According to r²SCAN, RbSr2IO6 [R-3] has a number of electrons in occupied 4p states per Rb atom of 5.9, a VBM-referenced center of mass of the occupied Rb 4p partial DOS of -9.05 eV, a number of electrons in occupied 5p states per I atom of 1.4, a VBM-referenced center of mass of the occupied I 5p partial DOS of -5.50 eV, a number of electrons in occupied 2p states per O atom of 5.1 and a VBM-referenced center of mass of the occupied O 2p partial DOS of -1.83 eV.
At the r²SCAN level, LaRh4O8 [C2/m] shows a number of electrons in occupied 5d states per La atom of 1.0, a normalized first moment of the occupied La 5d projected density of states about E_F of -4.65 eV, a number of electrons in occupied 4f states per La atom of 0.2, a normalized first moment of the occupied La 4f projected density of states about E_F of -3.08 eV, a number of electrons in occupied 4d states per Rh atom of 7.2 and a normalized first moment of the occupied Rh 4d projected density of states about E_F of -2.78 eV.
According to r²SCAN, LaMgGeSi [I41/amd] has a number of electrons in occupied 4p states per Ge atom of 3.4, a normalized first moment of the occupied Ge 4p projected density of states about E_F of -2.79 eV, a number of electrons in occupied 3p states per Si atom of 2.7 and a normalized first moment of the occupied Si 3p projected density of states about E_F of -3.74 eV.
At the r²SCAN level, LaPd2Al8 [C2/m] shows a number of electrons in occupied 5d states per La atom of 2.5, a normalized first moment of the occupied La 5d projected density of states about E_F of -2.60 eV, a number of electrons in occupied 4f states per La atom of 0.2, a normalized first moment of the occupied La 4f projected density of states about E_F of -1.49 eV, a number of electrons in occupied 4d states per Pd atom of 9.3 and a normalized first moment of the occupied Pd 4d projected density of states about E_F of -4.50 eV.
According to r²SCAN, La2FeIn8 [P4/mmm] has a number of electrons in occupied 5d states per La atom of 2.5, a normalized first moment of the occupied La 5d projected density of states about E_F of -2.22 eV, a number of electrons in occupied 4f states per La atom of 0.1, a normalized first moment of the occupied La 4f projected density of states about E_F of -1.23 eV, a number of electrons in occupied 3d states per Fe atom of 6.7 and a normalized first moment of the occupied Fe 3d projected density of states about E_F of -2.62 eV.
At the r²SCAN level, NbIrAl [P-62m] shows a number of electrons in occupied 4d states per Nb atom of 4.2, a normalized first moment of the occupied Nb 4d projected density of states about E_F of -2.93 eV, a number of electrons in occupied 5d states per Ir atom of 7.9, a normalized first moment of the occupied Ir 5d projected density of states about E_F of -3.74 eV, a number of electrons in occupied 3p states per Al atom of 2.3 and a normalized first moment of the occupied Al 3p projected density of states about E_F of -3.88 eV.
According to r²SCAN, BrO4TmW [P-1] has a number of electrons in occupied 4p states per Br atom of 5.5 and a VBM-referenced center of mass of the occupied Br 4p partial DOS of -1.31 eV.
According to r2SCAN+rVV10, C17H14N2O4 [P-1] has a number of electrons in occupied 2p states per N atom of 2.8 and a VBM-referenced center of mass of the occupied N 2p partial DOS of -5.30 eV.
At the r2SCAN+U level, the nickel aluminum oxide Ni3AlO6 [P-3m1] shows a number of electrons in occupied 3d states per Ni atom of 8.1, a normalized first moment of the occupied Ni 3d projected density of states about E_F of -3.86 eV, a number of electrons in occupied 3p states per Al atom of 0.6, a normalized first moment of the occupied Al 3p projected density of states about E_F of -4.85 eV, a number of electrons in occupied 2p states per O atom of 5.0 and a normalized first moment of the occupied O 2p projected density of states about E_F of -4.01 eV.
According to r²SCAN, intermetallic Sr3Pd4Zn2 [C2/m] has a number of electrons in occupied 4d states per Pd atom of 9.7, a normalized first moment of the occupied Pd 4d projected density of states about E_F of -2.67 eV, a number of electrons in occupied 3d states per Zn atom of 10 and a normalized first moment of the occupied Zn 3d projected density of states about E_F of -7.22 eV.
At the r2SCAN+U+rVV10 level, the cobalt manganese oxide CoMn3O8 [R-3m] shows a number of electrons in occupied 3d states per Co atom of 6.9, a VBM-referenced center of mass of the occupied Co 3d partial DOS of -3.63 eV, a number of electrons in occupied 3d states per Mn atom of 4.8, a VBM-referenced center of mass of the occupied Mn 3d partial DOS of -3.80 eV, a number of electrons in occupied 2p states per O atom of 4.8 and a VBM-referenced center of mass of the occupied O 2p partial DOS of -2.86 eV.
At the r²SCAN level, the holmium zinc sulfide Ho2ZnS4 [Pnma] shows a number of electrons in occupied 5d states per Ho atom of 1.7, a number of electrons in occupied 3d states per Zn atom of 10, a VBM-referenced center of mass of the occupied Zn 3d partial DOS of -5.94 eV, a number of electrons in occupied 3p states per S atom of 4.9 and a VBM-referenced center of mass of the occupied S 3p partial DOS of -1.86 eV.
According to r2SCAN+rVV10, Br2ClPbTl [Cmcm] has a number of electrons in occupied 4p states per Br atom of 5.4, a VBM-referenced center of mass of the occupied Br 4p partial DOS of -1.59 eV, a number of electrons in occupied 3p states per Cl atom of 5.5 and a VBM-referenced center of mass of the occupied Cl 3p partial DOS of -2.17 eV.
At the r²SCAN level, intermetallic Ca2CuAg [P4/mmm] shows a number of electrons in occupied 3d states per Cu atom of 9.9, a normalized first moment of the occupied Cu 3d projected density of states about E_F of -2.82 eV, a number of electrons in occupied 4d states per Ag atom of 9.9 and a normalized first moment of the occupied Ag 4d projected density of states about E_F of -5.11 eV.
According to r²SCAN, intermetallic Sc4AgIn3 [P4/mmm] has a number of electrons in occupied 3d states per Sc atom of 1.9, a normalized first moment of the occupied Sc 3d projected density of states about E_F of -1.57 eV, a number of electrons in occupied 4d states per Ag atom of 9.7, a normalized first moment of the occupied Ag 4d projected density of states about E_F of -5.38 eV, a number of electrons in occupied 5s states per In atom of 1.2 and a normalized first moment of the occupied In 5s projected density of states about E_F of -5.97 eV.
At the r2SCAN+rVV10 level, Cl2I5Rb3Sn2 [I4/mmm] shows a number of electrons in occupied 4p states per Rb atom of 6.0, a VBM-referenced center of mass of the occupied Rb 4p partial DOS of -12.01 eV, a number of electrons in occupied 5s states per Sn atom of 1.9, a VBM-referenced center of mass of the occupied Sn 5s partial DOS of -6.23 eV, a number of electrons in occupied 5p states per Sn atom of 1.7 and a number of electrons in occupied 5p states per I atom of 5.4.